Simulation summary

| formula | symmetry | system | theory | remark | principal ¹⁷O hyperfine value (smallest in size) [MHz] | principal ¹⁷O hyperfine value (middle in size) [MHz] | principal ¹⁷O hyperfine value (largest in size) [MHz] | core-polarization part of the isotropic ¹⁷O hyperfine coupling [MHz] |
|---|---|---|---|---|---|---|---|---|
| corundum (Al$_2$O$_3$) | - | Si–Ge defect pair ($\mathrm{Si_{Al}}$–$\mathrm{Ge_{Al}}$), charge +1, spin 1/2, about C1 symmetry, nucleus: O with 3 Al at 1.85 to 1.95 Å and 1 Ge at 2.14 Å, 2.14 Å from the atom with the most spin | HSE06 | this charge is never the stable one | -52.4 | -52.4 | -87.7 | 8.70 |
| monoclinic ZrO$_2$ | - | Y–Ta defect pair ($\mathrm{Y_{Zr}}$–$\mathrm{Ta_{Zr}}$), charge +1, spin 1/2, about C1 symmetry, nucleus: O with 3 Zr at 2.03 to 2.18 Å, 2.77 Å from the atom with the most spin | HSE06 | - | 0.14 | -0.24 | -28.7 | 8.06 |
| monoclinic HfO2 | P21/c | Ca on Hf's site next to N on O's site, charge +2, spin 1/2, on the O site with 3 Hf at a mean 2.08 Å, about C1 symmetry, nucleus: O with 3 Hf at 2.05 to 2.12 Å, 2.59 Å from the atom with the most spin | HSE06 | - | -0.72 | -0.86 | -12.0 | 2.87 |
| ordered Hf$_{0.5}$Zr$_{0.5}$O$_2$ | Pc, No. 7 | vacancy–Sc defect pair ($\mathrm{V_{O}}$–$\mathrm{Sc_{Hf}}$), polar orthorhombic phase, Hf and Zr in alternate (001) planes, charge +2, spin 1/2, on the O site with 2 Hf and 1 Zr at a mean 2.11 Å, about C1 symmetry, nucleus: O with 2 Zr at 2.02 to 2.30 Å and 1 Hf at 2.11 Å, 2.54 Å from the atom with the most spin | HSE06 | - | 1.68 | 2.12 | -53.4 | 15.7 |